Computed values

According to SCAN+rVV10, the (100) facet of IrZrSi (space group No. 62) (9.8 Å thick film) (remark: doubtful: it includes the strain energy of another functional's geometry) has a specific surface energy of 2.9 J/m^2.
At the WC level, the As_Ti defect in tetragonal TiPbO3 (substituted fraction x = 1/8) (remark: doubtful: it includes the strain energy of another functional's geometry) shows a substitutional energy of 7.7 eV.
At the PBEsol level, the (100) facet of CrK2FrO4 (space group No. 121) (9.6 Å thick film) (remark: doubtful: the cell isn't fully relaxed) shows a work function φ of 2.4 eV.
According to PBEsol, the (10-10) facet of Ga2Au3Pd3 (space group No. 189) (12.2 Å thick film) has a work function φ of 4.9 eV.
According to r²SCAN+rVV10, the (110) facet of Al4NiPtRu2 (space group No. 123) (4.3 Å thick film) has a specific surface energy of 2.4 J/m^2.
At the HSE03+SOC level, TlWOBr4 (space group No. 12) shows a density of electronic states g(E) within roughly 0.4 eV on either side of the Fermi level of 0.428 states/eV per atom.
According to LDA, Al4OsNiB4 (space group No. 83) (remark: doubtful: it includes the strain energy of another functional's geometry) has an enthalpy of mixing ΔH_mix from the P4/mbm end members NiAl2B2 and OsAl2B2 of -2.307 meV/atom.
According to r2SCAN, In2Te3 (space group I41md) has a unit-cell edge length a of 8.171 Å and a unit-cell edge length c of 12.70 Å.